DFT results

Mg3CdGe8 (R-3m) was studied in PBEsol, where its volume per atom equals 21.1 Å3/atom.